Computed values

[r²SCAN] low-density amorphous InGaZnO4 (4.75 g/cm³), Ga atom (bonded to 4 O; 2.51 Å from the defect) at interstitial H (charge +1; as a hydroxyl; nearest metals Ga at 2.5 Å, Ga at 2.5 Å, Zn at 2.6 Å, In at 2.9 Å and In at 3.2 Å) (remark: not checked against measurements; a learned potential made the glass; the structure isn't a minimum in HSE06; without the cell's charged background, about 0.2 eV higher per unit of positive charge; with the core hole its sign may differ): Ga 1s BE shift (initial state only) vs. mean Ga BE of the defect-free film = 0.12 eV, ΔEB(Ga 1s, initial state) with respect to the same site in the defect-free cell = 0.28 eV
[r²SCAN] amorphous In-Ga mixed oxide with a molar In-to-Ga ratio of 1:1, Ga atom (bonded to 4 O; 3.46 Å from the defect) at interstitial H (charge -1; as H on metal; nearest metals Ga at 1.8 Å, In at 2.0 Å, In at 2.7 Å, In at 3.1 Å and In at 3.4 Å) (remark: not checked against measurements; a learned potential made the glass; usually not the lowest form at this charge; includes a lasting rearrangement of the glass; without the cell's charged background, about 0.2 eV higher per unit of positive charge; with the core hole its sign may differ): Ga 1s BE shift (initial state only) vs. mean Ga BE of the defect-free film = -0.16 eV, ΔEB(Ga 1s, initial state) with respect to the same site in the defect-free cell = -0.17 eV
[r²SCAN] amorphous Ga2O3, Ga atom (bonded to 5 O; 3.88 Å from the defect) at an O vacancy (charge +2; the missing O was bonded to 3 Ga; nearest metals Ga at 2.2 Å, Ga at 2.3 Å, Ga at 2.7 Å, Ga at 3.3 Å and Ga at 3.8 Å) (remark: not checked against measurements; a learned potential made the glass; without the cell's charged background, about 0.2 eV higher per unit of positive charge; with the core hole its sign may differ): Ga 1s BE shift (initial state only) vs. mean Ga BE of the defect-free film = 0.21 eV, ΔEB(Ga 1s, initial state) with respect to the same site in the defect-free cell = 0.47 eV
[r²SCAN] amorphous In-Ga-Zn-O (In:Ga:Zn = 2:3:1), Ga atom (bonded to 4 O; 3.52 Å from the defect) at an O vacancy holding two H (charge +2; as one H on metal and a hydroxyl; the missing O was bonded to 1 In and 2 Ga; nearest metals Ga at 2.0 Å, In at 2.0 Å, Ga at 2.5 Å, Zn at 3.5 Å and Ga at 3.5 Å) (remark: not checked against measurements; a learned potential made the glass; without the cell's charged background, about 0.2 eV higher per unit of positive charge; with the core hole its sign may differ): Ga 1s BE shift (initial state only) vs. mean Ga BE of the defect-free film = -0.17 eV, ΔEB(Ga 1s, initial state) with respect to the same site in the defect-free cell = 0.07 eV
[r²SCAN] amorphous In-Ga mixed oxide with a molar In-to-Ga ratio of 1:2, Ga atom (neighbours O at 1.85, 1.89, 2.04 and 2.08 Å; H at 1.63 Å; nearest metal Ga at 3.00 Å; 1.63 Å from the defect) at an O vacancy holding one H (charge -1; as H on metal; the missing O was bonded to 2 In and 2 Ga; nearest metals Ga at 1.9 Å, Ga at 2.4 Å, In at 2.5 Å, In at 2.6 Å and In at 2.7 Å) (remark: not checked against measurements; a learned potential made the glass; metals trap two of the electrons, and in HSE06 such forms are almost never as stable as charge +1; without the cell's charged background, about 0.2 eV higher per unit of positive charge; with the core hole its sign may differ): Ga 1s BE shift (initial state only) vs. mean Ga BE of the defect-free film = 0.26 eV, ΔEB(Ga 1s, initial state) with respect to the same site in the defect-free cell = 0.13 eV
[r²SCAN] amorphous In-Ga-Zn oxide (In:Ga:Zn = 4:2:3), Ga atom (neighbours O at 1.80, 1.83, 1.87 and 1.91 Å; nearest metal In at 2.93 Å), defect-free, quenched sample 6 (remark: not checked against measurements; a learned potential made the glass): Ga 1s BE shift (initial state only) vs. mean Ga BE of the defect-free film = 0.13 eV
[r²SCAN] amorphous In-Ga-Zn-O (In:Ga:Zn = 1:3:2), Ga atom (bonded to 4 O; 3.70 Å from the defect) at an O vacancy (charge 0; the missing O was bonded to 1 In, 1 Ga and 2 Zn; nearest metals Ga at 1.5 Å, Zn at 1.5 Å, Zn at 2.3 Å, In at 2.7 Å and Ga at 3.4 Å) (remark: not checked against measurements; a learned potential made the glass; with the core hole its sign may differ): Ga 1s BE shift (initial state only) vs. mean Ga BE of the defect-free film = 0.28 eV, ΔEB(Ga 1s, initial state) with respect to the same site in the defect-free cell = -0.07 eV
[r²SCAN] amorphous In-Ga oxide (In:Ga = 1:5), Ga atom (bonded to 4 O; to 5 O without the defect; 3.90 Å from the defect) at interstitial H (charge -1; as H on metal; nearest metals Ga at 1.7 Å, In at 2.3 Å, Ga at 2.5 Å, In at 2.8 Å and In at 3.1 Å) (remark: not checked against measurements; a learned potential made the glass; usually not the lowest form at this charge; without the cell's charged background, about 0.2 eV higher per unit of positive charge; with the core hole its sign may differ): Ga 1s BE shift (initial state only) vs. mean Ga BE of the defect-free film = 0.03 eV, ΔEB(Ga 1s, initial state) with respect to the same site in the defect-free cell = -0.09 eV
[r²SCAN] amorphous In-Ga-Zn-O (In:Ga:Zn = 3:2:1), Ga atom (bonded to 5 O; 2.35 Å from the defect) at interstitial H (charge -1; as a hydroxyl; nearest metals Ga at 2.3 Å, Zn at 2.5 Å, Ga at 2.6 Å, In at 2.8 Å and In at 2.8 Å) (remark: not checked against measurements; a learned potential made the glass; metals trap two of the electrons, and in HSE06 such forms are almost never as stable as charge +1; includes a lasting rearrangement of the glass; without the cell's charged background, about 0.2 eV higher per unit of positive charge; with the core hole its sign may differ): Ga 1s BE shift (initial state only) vs. mean Ga BE of the defect-free film = 0.37 eV, ΔEB(Ga 1s, initial state) with respect to the same site in the defect-free cell = -0.08 eV
[r²SCAN] amorphous Ga-Zn mixed oxide with a molar Ga-to-Zn ratio of 5:1, Ga atom (neighbours O at 1.88, 1.94, 1.97 and 1.98 Å; H at 1.68 Å; nearest metal Ga at 2.81 Å; 1.68 Å from the defect) at interstitial H (charge -1; as H on metal; nearest metals Ga at 1.7 Å, Ga at 2.0 Å, Ga at 2.5 Å, Zn at 2.9 Å and Ga at 3.1 Å) (remark: not checked against measurements; a learned potential made the glass; usually not the lowest form at this charge; without the cell's charged background, about 0.2 eV higher per unit of positive charge; with the core hole its sign may differ): Ga 1s BE shift (initial state only) vs. mean Ga BE of the defect-free film = -0.11 eV, ΔEB(Ga 1s, initial state) with respect to the same site in the defect-free cell = -0.40 eV
[r²SCAN] amorphous In-Ga-Zn-O (In:Ga:Zn = 3:1:2), Ga atom (bonded to 5 O; 3.77 Å from the defect) at interstitial H (charge +1; as a hydroxyl; nearest metals Ga at 2.7 Å, In at 2.8 Å, In at 2.8 Å, In at 2.8 Å and Zn at 2.9 Å) (remark: not checked against measurements; a learned potential made the glass; includes a lasting rearrangement of the glass; without the cell's charged background, about 0.2 eV higher per unit of positive charge; with the core hole its sign may differ): Ga 1s BE shift (initial state only) vs. mean Ga BE of the defect-free film = -0.08 eV, ΔEB(Ga 1s, initial state) with respect to the same site in the defect-free cell = 0.01 eV
[r²SCAN] amorphous Ga-Zn mixed oxide with a molar Ga-to-Zn ratio of 2:1, Ga atom (bonded to 5 O; to 4 O without the defect; 3.84 Å from the defect) at interstitial H (charge -1; as H on metal; nearest metals Ga at 1.6 Å, Ga at 1.9 Å, Ga at 2.6 Å, Zn at 2.7 Å and Zn at 3.2 Å) (remark: not checked against measurements; a learned potential made the glass; usually not the lowest form at this charge; without the cell's charged background, about 0.2 eV higher per unit of positive charge; with the core hole its sign may differ): Ga 1s BE shift (initial state only) vs. mean Ga BE of the defect-free film = -0.04 eV, ΔEB(Ga 1s, initial state) with respect to the same site in the defect-free cell = -0.34 eV